Computed values

LaNi4Cu8 (I4/mmm)
functional: DFT-r2SCAN
calculated band gap: 0.00 eV